Calculated properties

- (101) surface of α-cristobalite SiO2 with 4.9 Q³ silanols/nm², band of the C-H stretch of CH3 bonded to N (one mode per cell) at the reacting site after the step B-O-H* + Hf(NMe2)4 → B-O-Hf(NMe2)3* + HNMe2 (earlier: BCl3 binds at O-H and loses Cl as HCl, then H2O replaces the grafted group's Cl with OH, releasing HCl (twice)), computational cell 1.6 nm² in area: rev-vdW-DF2 (remark: the product may have lower forms) mean length of the bonds involved in the stretch 1.108 Å